Calculated properties

formula; space group; system; theory; interatomic distance d_C–Sn from the defect C, averaged over 3 adjacent Sn atoms [Å]
rutile SnO2; P42/mnm; C on O's site, charge -1, C2v symmetry; HSE06 at r2SCAN's lattice; 2.071